## B1 BaS, +1.5% isotropic strain within the (001) plane
PBE results
lowest optical phonon at the zone centre (negative if imaginary): 118.5 cm⁻¹
mean electronic relative permittivity: 4.705
experiment: unstrained BaS (rock-salt, Fm-3m): electronic permittivity = 4.64

## h-ScN in P63/mmc
PW91 results
lowest optical phonon at the zone centre (negative if imaginary): 220.3 cm⁻¹

## MgCN2 in No. 166
r²SCAN results
lowest optical phonon at the zone centre (negative if imaginary): 263.1 cm⁻¹

## HfSnSi2O8 in No. 119
MACE-MPA-0 (machine-learned potential) results
lowest optical phonon at the zone centre (negative if imaginary): 136.1 cm⁻¹

## Hg6SSe5 in No. 156
PET-MAD-S 1.6 (machine-learned potential) results
lowest optical phonon at the zone centre (negative if imaginary): 16.79 cm⁻¹

## nantokite (CuCl), +1.5% isotropic strain within the (110) plane
MS2 results
lowest optical phonon at the zone centre (negative if imaginary): 134.9 cm⁻¹

## ScRuPd in No. 74
MACE-MPA-0 (machine-learned potential) results
lowest optical phonon at the zone centre (negative if imaginary): -42.79 cm⁻¹

## LuScNi4O8 in No. 12
PET-OMat-S (machine-learned potential) results
lowest optical phonon at the zone centre (negative if imaginary): -58.14 cm⁻¹